{"formula": "monoclinic HfO2", "case": "interstitial Au atom (Au_i), charge 0, spin 1/2, about C1 symmetry, nucleus: O with 4 Hf at 2.06 to 2.46 Å and 1 Au at 2.35 Å, 2.35 Å from the atom with the most spin", "xc": "DFT-HSE06", "remark": "this charge is never the stable one", "integrated p spin density inside the atomic PAW sphere [electrons]": 0.061}
{"formula": "low quartz (SiO2)", "case": "H–Sn defect pair (H_i–Sn_Si), charge 0, spin 1/2, about C1 symmetry, nucleus: O with 1 Si at 1.59 Å and 1 Sn at 1.94 Å, 1.94 Å from the atom with the most spin", "xc": "DFT-HSE06", "integrated p spin density inside the atomic PAW sphere [electrons]": 0.088}